Simulation summary

| Formula | Symmetry | System | Method | Remark | Result |
|---|---|---|---|---|---|
| intermetallic MgZrZn2(110) slab | Fm-3m, #225 | thickness t = 20.7 Å | DFT (r2SCAN) | - | surface energy 1.3 J/m^2 |
| Nb2 S6 Se4 Sn3 | Cm, #8 | nanosheet, number of layers: 1 | MS2 | - | ionization potential 5.6 eV |
| FeGe2 | I4/mcm | Au substituting for Ge, 1 in 16 | DFT (r2SCAN) | doubtful | net magnetic moment of the simulation cell (spin only) 14.44 Bohr magnetons |
| barium niobium arsenide (BaNbAs) | P4/nmm, #129 | V_Ba^{0}, 24-atom simulation cell | MS-PBEl | - | D(E) averaged from about 0.4 eV below to about 0.4 eV above E_F 0.453 states/eV per atom |
| cesium thallium manganese chloride (Cs2TlMnCl6) | - | film, in (110) orientation,, film thickness ~8 Å, plane indexed on the ordered lattice, Br replacing the outermost Cl atoms | DFT-LDA | - | total magnetic moment per atom 0.4 μB/atom |
| La1 O6 Sb1 Sn1 | P-31m, #162 | - | hybrid DFT (HSE06) | - | calculated band-gap energy 3.6 eV |
| yttrium vanadium oxide (Y3VO6) | R-3, #148 | - | B1WC | doubtful | calculated max. energy gap near E_F 2.334 eV |
| intermetallic ScZrRuIr | F-43m, #216 | Nb_Sc, substituted fraction x = 1/8 | BLYP | - | D(E) averaged from about 0.4 eV below to about 0.4 eV above E_F 0.599 states/eV per atom |
| Mg2B | P-3m1 | C substituting for B, 1 in 18 | MACE-MPA-0 (machine-learned potential) | - | ΔE_sub 0.7 eV |
| As1 S2 Sb2 | - | V_As^{0} in a sheet, 30-atom simulation cell | hybrid DFT (HSE06) | - | calculated max. energy gap near E_F 0.771 eV; calculated HOMO-LUMO gap 0.000 eV |
| zirconium titanium nitride (ZrTi3N4) | I4/mmm, #139 | O_N (next to 4 Ti and 2 Zr), substituted fraction x = 1/16 | DFT (PBEsol) | - | D(E) averaged from about 0.4 eV below to about 0.4 eV above E_F 0.430 states/eV per atom |
| Ag1 B1 S2 | P21, #4 | - | DFT (PBEsol) | - | lowest Γ-point phonon frequency excluding acoustic modes (imaginary reported as negative) 50.92 cm-1 |
| Ta2Cr2MoFe | C2/m | - | DFT-LDA | - | total magnetic moment per atom 0.2 μB/atom |
| barium ruthenium nitride (Ba2RuN2) | I4/mmm, #139 | V_Ru^{0}, relative to the pure elements, supercell of 25 atoms | SCAN+rVV10 | doubtful: it includes the strain energy of another functional's geometry | defect formation enthalpy ΔH_f 1.9 eV |
| Ge3 Pb1 S1 Se3 | Cm, #8 | - | WC | - | enthalpy of formation -0.3 eV/atom |
| intermetallic Sr2AgZn4Ga3 | P-4m2, #115 | Zn_i^{0}, relative to the pure elements, supercell of 30 atoms | r2SCAN+rVV10 | doubtful: it includes the strain energy of another functional's geometry | defect formation enthalpy ΔH_f 1.4 eV |
| intermetallic Fe4CoAl2(0001) slab | R-3m, #166 | thickness t = 5.8 Å | DFT (PBEsol) | - | work function Φ 4.5 eV |
| C4 Mo1 N1 Ti4 | R-3m, #166 | S_N, substituted fraction x = 1/4 | DFT (r2SCAN) | - | ΔE_sub 2.4 eV |
| Ag2 Au1 Mg6 Rh2 Y6 Zn1 | P-6, #174 | - | PET-MAD-S 1.6 (machine-learned potential) | - | elastic constant C44 39.97 GPa; maximum phonon frequency at Γ (simulation cell) 265.8 cm-1; excess enthalpy over a mechanical mixture of P-6 Mg3Y3RhAgZn and P-6 Mg3Y3RhAgAu 1.012 meV atom⁻¹; ν_H 0.327; isotropic aggregate V_P 4.089 km/s; transverse sound velocity v_t of the polycrystalline aggregate 2.071 km/s |
| intermetallic Co2NiCu5 | Pmm2, #25 | V_Ni^{0}, 32-atom simulation cell | DFT (r2SCAN) | - | D(E) averaged from about 0.4 eV below to about 0.4 eV above E_F 0.582 states/eV per atom; spin polarization near E_F -40.09 %; net magnetic moment of the simulation cell (spin only) 15.04 Bohr magnetons; highest spin magnetic moment among all atomic sites 1.943 Bohr magnetons |
| Ta3TiC3Si | Cm | (010) surface, 7.6 Å film | HSE03 | doubtful: it includes the strain energy of another functional's geometry | surface energy 3.4 J/m^2 |
| copper titanium germanide (CuTiGe) | I4/mmm, #139 | (100) surface, thickness t = 10.8 Å | DFT-LDA | - | work function Φ 4.5 eV |
| magnesium metagermanate ilmenite(10-11) slab | - | thickness t = 8.2 Å | hybrid DFT (HSE06) | - | surface energy 1.7 J/m^2 |
| intermetallic Pt2Pd2Sn | - | film, in (100) orientation,, film thickness ca. 9 Å, Miller indices {100} in the underlying tetragonal lattice, Ni substitution at the outermost Pd positions | DFT (r2SCAN) | - | D(E) averaged from about 0.2 eV below to about 0.2 eV above E_F 0.634 states/eV per atom; spin polarization near E_F -30.61 %; highest spin magnetic moment among all atomic sites 1.096 Bohr magnetons |